DFT results

Formula	Symmetry	measured	Theory	Result
D023 TiAl3	-	-	r²SCAN	electron phonon coupling lambda 0.15; three lowest branches share of lambda 13 %; superconducting temperature 0.00 K; superconducting temperature anisotropic 0.00 K; Sommerfeld coefficient with phonon enhancement 3.4 mJ/(K² mol of formula units); states of both spins at Fermi level 0.31 per eV per atom
La1 Mg1 Si2	I41/amd	-	r²SCAN	electron phonon coupling lambda 0.25; three lowest branches share of lambda 5 %; superconducting temperature 0.00 K; superconducting temperature anisotropic 0.00 K; Sommerfeld coefficient with phonon enhancement 2.4 mJ/(K² mol of formula units); states of both spins at Fermi level 0.20 per eV per atom
Hf2 N2 Zr1	R-3m	-	r²SCAN	electron phonon coupling lambda 0.34; three lowest branches share of lambda 24 %; superconducting temperature 0.12 K; superconducting temperature anisotropic 0.11 K; superconducting temperature by McMillan's formula 0.14 K; superconducting temperature by Allen and Dynes formula 0.14 K
trigonal BaSi2	P-3m1	superconducting temperature = 6.8 K (EuGe2 type, high-pressure-synthesised form)	r²SCAN	electron phonon coupling lambda 0.35; three lowest branches share of lambda 24 %; superconducting temperature 0.11 K; superconducting temperature anisotropic 0.12 K; superconducting temperature by McMillan's formula 0.14 K; superconducting temperature by Allen and Dynes formula 0.14 K
CaCo2Si2	I4/mmm	-	r²SCAN	electron phonon coupling lambda 0.18; three lowest branches share of lambda 36 %; superconducting temperature 0.00 K; superconducting temperature anisotropic 0.00 K; Sommerfeld coefficient with phonon enhancement 4.3 mJ/(K² mol of formula units); states of both spins at Fermi level 0.31 per eV per atom
Ir2 Si1	Pnma	-	PBEsol + SOC	electron phonon coupling lambda 0.43; three lowest branches share of lambda 13 %; superconducting temperature 0.48 K; superconducting temperature anisotropic 0.51 K; superconducting temperature by McMillan's formula 0.53 K; superconducting temperature by Allen and Dynes formula 0.54 K
N1 W1	Pm-3m	-	PBEsol + SOC	electron phonon coupling lambda 0.53; three lowest branches share of lambda 27 %; superconducting temperature 2.2 K; superconducting temperature anisotropic 2.7 K; superconducting temperature by McMillan's formula 2.5 K; superconducting temperature by Allen and Dynes formula 2.6 K
shandite Rh3Tl2S2	-	-	r²SCAN	electron phonon coupling lambda 0.68; three lowest branches share of lambda 20 %; superconducting temperature 2.9 K; superconducting temperature anisotropic 3.3 K; superconducting temperature by McMillan's formula 3.2 K; superconducting temperature by Allen and Dynes formula 3.3 K
Ta2 Te1	P4/nmm	-	r²SCAN	electron phonon coupling lambda 1.31; three lowest branches share of lambda 47 %; superconducting temperature 11 K; superconducting temperature anisotropic 12 K; superconducting temperature by McMillan's formula 11 K; superconducting temperature by Allen and Dynes formula 12 K
Si1 Zr2	I4/mcm	-	r²SCAN	electron phonon coupling lambda 0.23; three lowest branches share of lambda 18 %; superconducting temperature 0.00 K; superconducting temperature anisotropic 0.00 K; Sommerfeld coefficient with phonon enhancement 3.8 mJ/(K² mol of formula units); states of both spins at Fermi level 0.43 per eV per atom
Au1 Sb2 Sm1	P4/nmm	-	r²SCAN	electron phonon coupling lambda 0.50; three lowest branches share of lambda 17 %; superconducting temperature without 4f moments 0.69 K; superconducting temperature anisotropic without 4f moments 0.87 K; superconducting temperature by McMillan's formula without 4f moments 0.81 K; superconducting temperature by Allen and Dynes formula without 4f moments 0.83 K
Sb1 Sn1 V6	Pm-3	-	r²SCAN	electron phonon coupling lambda 1.02; three lowest branches share of lambda 31 %; superconducting temperature 13 K; superconducting temperature anisotropic 13 K; superconducting temperature by McMillan's formula 13 K; superconducting temperature by Allen and Dynes formula 14 K
Pr1 Sn2	Cmmm	-	r²SCAN	electron phonon coupling lambda 0.47; three lowest branches share of lambda 32 %; superconducting temperature without 4f moments 0.47 K; superconducting temperature anisotropic without 4f moments 0.48 K; superconducting temperature by McMillan's formula without 4f moments 0.55 K; superconducting temperature by Allen and Dynes formula without 4f moments 0.56 K
CsCl-type IrGa	Pm-3m	-	PBEsol + SOC	electron phonon coupling lambda 0.22; three lowest branches share of lambda 90 %; superconducting temperature 0.00 K; superconducting temperature anisotropic 0.00 K; Sommerfeld coefficient with phonon enhancement 1.4 mJ/(K² mol of formula units); states of both spins at Fermi level 0.25 per eV per atom
L12 ScAl3	Pm-3m	-	r²SCAN	electron phonon coupling lambda 0.20; three lowest branches share of lambda 24 %; superconducting temperature 0.00 K; superconducting temperature anisotropic 0.00 K; Sommerfeld coefficient with phonon enhancement 3.3 mJ/(K² mol of formula units); states of both spins at Fermi level 0.29 per eV per atom